HSE06 on r2SCAN geometries gives a Zn atom (bonded to 4 O; 2.22 Å from the defect) at interstitial H (charge +1; as a hydroxyl; nearest metals Zn at 2.2 Å, Zn at 2.4 Å, Zn at 2.5 Å, Zn at 2.6 Å and Zn at 3.0 Å) in indium zinc oxide (amorphous, 1 In per 5 Zn) (remark: such values missed their lab check; a learned potential made the glass; includes a lasting rearrangement of the glass) a C_Q(⁶⁷Zn) of -22.8 MHz.
LAK on r2SCAN geometries predicts that a Zn atom (bonded to 4 O at 1.94 to 2.05 Å) in amorphous oxide with a metal composition of In:Ga:Zn = 2:1:3 (sample 6, generated by quenching, no defect introduced) (remark: such values missed their lab check; a learned potential made the glass) has a C_Q(⁶⁷Zn) of 24.2 MHz.
LAK on r2SCAN geometries gives a Zn atom (bonded to 4 O; 3.67 Å from the defect) (the lower in coupling of 2 such) at an O vacancy (charge +2; the missing O was bonded to 2 Ga and 1 Zn; nearest metals Ga at 1.9 Å, Zn at 2.2 Å, Zn at 3.3 Å, Zn at 3.5 Å and Zn at 3.5 Å) in gallium zinc oxide (amorphous, 1 Ga per 5 Zn) (remark: such values missed their lab check; a learned potential made the glass; includes a lasting rearrangement of the glass) a C_Q(⁶⁷Zn) of -20.4 MHz.
LAK on r2SCAN geometries predicts that a Zn atom (bonded to 6 O; to 4 O without the defect; 3.74 Å from the defect) at an O vacancy with one H 3.2 Å away (charge -1; as H on metal; the missing O was bonded to 4 Zn; the metals nearest to the vacant site are Zn at 1.5 Å, Zn at 1.6 Å, Zn at 2.0 Å, Zn at 2.7 Å and Zn at 3.2 Å) in indium zinc oxide (amorphous, 1 In per 3 Zn) (remark: such values missed their lab check; a learned potential made the glass; it may ionize in a larger cell; metals trap two of the electrons, and in HSE06 such forms are almost never as stable as charge +1) has a C_Q(⁶⁷Zn) of -4.5 MHz.
HSE06 on r2SCAN geometries predicts that a Zn atom (bonded to 5 O; 3.14 Å from the defect) at interstitial H (charge +1; as a hydroxyl; nearest metals Ga at 2.3 Å, Zn at 2.4 Å, Zn at 2.5 Å, Ga at 2.7 Å and Ga at 2.8 Å) in gallium zinc oxide (amorphous, 1 Ga per 1 Zn) (remark: such values missed their lab check; a learned potential made the glass) has a C_Q(⁶⁷Zn) of 19.2 MHz.
HSE06 on r2SCAN geometries predicts that a Zn atom (bonded to 5 O; 3.90 Å from the defect) at an O vacancy (charge 0; the missing O was bonded to 1 In and 2 Ga; nearest metals Ga at 1.8 Å, In at 1.8 Å, Ga at 2.8 Å, Ga at 3.3 Å and Zn at 3.3 Å) in amorphous In-Ga-Zn oxide (In:Ga:Zn = 1:3:2) (remark: such values missed their lab check; a learned potential made the glass) has a C_Q(⁶⁷Zn) of 8.1 MHz.
LAK on r2SCAN geometries gives a Zn atom (bonded to 4 O; 3.52 Å from the defect) at an O vacancy holding one H (charge -1; as H on metal; the missing O was bonded to 2 In and 2 Zn; nearest metals In at 1.9 Å, Zn at 2.1 Å, Zn at 2.1 Å, In at 2.2 Å and Zn at 3.5 Å) in indium zinc oxide (amorphous, 1 In per 2 Zn) (remark: such values missed their lab check; a learned potential made the glass; it may ionize in a larger cell; metals trap two of the electrons, and in HSE06 such forms are almost never as stable as charge +1; the sign means little, as η is near 1) a C_Q(⁶⁷Zn) of 19.9 MHz.
r²SCAN gives a Zn atom (bonded to 4 O; 3.03 Å from the defect) at an O vacancy holding one H (charge -1; as H on metal; the missing O was bonded to 3 In and 1 Zn; nearest metals In at 2.1 Å, In at 2.1 Å, In at 2.4 Å, Zn at 2.4 Å and Zn at 3.0 Å) in amorphous-phase InGaZnO$_4$ (remark: such values missed their lab check; a learned potential made the glass; it may ionize in a larger cell; metals trap two of the electrons, and in HSE06 such forms are almost never as stable as charge +1) a C_Q(⁶⁷Zn) of -15.4 MHz and an asymmetry parameter η of the electric field gradient tensor of 0.79.
LAK on r2SCAN geometries gives a Zn atom (bonded to 4 O; 3.88 Å from the defect) at interstitial H (charge -1; as a hydroxyl; nearest metals Zn at 2.5 Å, In at 2.8 Å, In at 3.0 Å, In at 3.1 Å and Zn at 3.2 Å) in amorphous In-Ga-Zn oxide (In:Ga:Zn = 2:1:2) (remark: such values missed their lab check; a learned potential made the glass; metals trap two of the electrons, and in HSE06 such forms are almost never as stable as charge +1) a C_Q(⁶⁷Zn) of -18.7 MHz.
LAK on r2SCAN geometries gives a Zn atom (bonded to 4 O at 1.86 to 2.12 Å) in amorphous oxide with a metal composition of In:Ga:Zn = 1:1:4 (sample 6, generated by quenching, no defect introduced) (remark: such values missed their lab check; a learned potential made the glass) a C_Q(⁶⁷Zn) of -27.7 MHz.
r²SCAN gives a Zn atom (bonded to 3 O; to 4 O without the defect; 1.59 Å from the defect) (the higher in coupling of 2 such) at an O vacancy (charge 0; the missing O was bonded to 1 In and 2 Zn; nearest metals Zn at 1.6 Å, Zn at 1.6 Å, In at 1.8 Å, In at 3.1 Å and In at 3.6 Å) in amorphous In-Zn oxide (In:Zn = 5:1) (remark: such values missed their lab check; a learned potential made the glass) a C_Q(⁶⁷Zn) of 29.4 MHz and an asymmetry parameter η of the electric field gradient tensor of 0.22.
LAK on r2SCAN geometries predicts that a Zn atom (bonded to 4 O at 1.91 to 2.03 Å) in amorphous Ga-Zn oxide (Ga:Zn = 1:2) (defect-free, quenched sample 6) (remark: such values missed their lab check; a learned potential made the glass; the sign means little, as η is near 1) has a C_Q(⁶⁷Zn) of 16.8 MHz.
LAK on r2SCAN geometries gives a Zn atom (bonded to 5 O; to 6 O without the defect; 2.65 Å from the defect) at an O vacancy (charge 0; the missing O was bonded to 2 Ga and 1 Zn; nearest metals Ga at 1.6 Å, Ga at 1.9 Å, Zn at 2.6 Å, Ga at 3.0 Å and Ga at 3.1 Å) in amorphous oxide with a metal composition of In:Ga:Zn = 1:2:1 (remark: such values missed their lab check; a learned potential made the glass) a C_Q(⁶⁷Zn) of -16.4 MHz.
LAK on r2SCAN geometries gives a Zn atom (bonded to 5 O; 3.73 Å from the defect) at an O vacancy holding one H (charge -1; as H on metal; the missing O was bonded to 1 In, 1 Ga and 2 Zn; nearest metals Zn at 1.5 Å, Ga at 1.7 Å, Zn at 2.0 Å, In at 2.6 Å and Ga at 3.5 Å) in amorphous oxide with a metal composition of In:Ga:Zn = 1:3:6 (remark: such values missed their lab check; a learned potential made the glass; metals trap two of the electrons, and in HSE06 such forms are almost never as stable as charge +1; the sign means little, as η is near 1) a C_Q(⁶⁷Zn) of -5.4 MHz.
HSE06 on r2SCAN geometries gives a Zn atom (bonded to 4 O; 3.18 Å from the defect) at interstitial H (charge -1; as a hydroxyl; nearest metals Zn at 2.3 Å, Zn at 2.4 Å, Zn at 2.7 Å, In at 2.7 Å and In at 3.0 Å) in indium zinc oxide (amorphous, 2 In per 1 Zn) (remark: such values missed their lab check; a learned potential made the glass; it may ionize in a larger cell; metals trap two of the electrons, and in HSE06 such forms are almost never as stable as charge +1) a C_Q(⁶⁷Zn) of 13.0 MHz.
r²SCAN predicts that a Zn atom (bonded to 4 O; 3.60 Å from the defect) at an O vacancy (charge 0; the missing O was bonded to 3 In; nearest metals In at 1.8 Å, In at 2.0 Å, In at 2.5 Å, Zn at 3.4 Å and Ga at 3.5 Å) in amorphous oxide with a metal composition of In:Ga:Zn = 2:3:1 (remark: such values missed their lab check; a learned potential made the glass) has a C_Q(⁶⁷Zn) of 17.3 MHz and an asymmetry parameter η of the electric field gradient tensor of 0.54.
r2SCAN with semicore states predicts that a Zn atom (bonded to 4 O at 1.93 to 2.12 Å) in amorphous oxide with a metal composition of In:Ga:Zn = 5:1:6 (sample 6, generated by quenching, no defect introduced) (remark: such values missed their lab check; a learned potential made the glass) has a C_Q(⁶⁷Zn) of 23.4 MHz.
r²SCAN predicts that a Zn atom (bonded to 4 O; 3.54 Å from the defect) at an O vacancy (charge +2; the missing O was bonded to 2 Ga and 1 Zn; nearest metals Ga at 2.3 Å, Zn at 2.3 Å, Ga at 2.4 Å, Ga at 3.1 Å and Ga at 3.4 Å) in gallium zinc oxide (amorphous, 2 Ga per 1 Zn) (remark: such values missed their lab check; a learned potential made the glass) has a C_Q(⁶⁷Zn) of -22.2 MHz and an asymmetry parameter η of the electric field gradient tensor of 0.33.
r2SCAN with semicore states gives a Zn atom (bonded to 4 O at 1.91 to 2.30 Å) in indium zinc oxide (amorphous, 1 In per 1 Zn) (sample 5, generated by quenching, no defect introduced) (remark: such values missed their lab check; a learned potential made the glass) a C_Q(⁶⁷Zn) of 37.3 MHz.
LAK on r2SCAN geometries gives a Zn atom (bonded to 5 O; 3.98 Å from the defect) at an O vacancy (charge +2; the missing O was bonded to 2 In and 2 Zn; nearest metals In at 2.1 Å, Zn at 2.2 Å, In at 2.6 Å, Zn at 2.8 Å and In at 3.4 Å) in amorphous oxide with a metal composition of In:Ga:Zn = 5:1:3 (remark: such values missed their lab check; a learned potential made the glass; the sign means little, as η is near 1) a C_Q(⁶⁷Zn) of 12.9 MHz.